Hg3ZnSe2Te2 in P3m1, #156 was studied in DFT (r2SCAN), where its optical reflectivity at a wavelength of 589 nm equals 30.23 %, its real part of the complex refractive index at 589 nm equals 3.286, its extinction coefficient k at 589 nm equals 0.685, its real part of the complex refractive index at 193 nm equals 1.758 and its extinction coefficient k at 193 nm equals 2.006.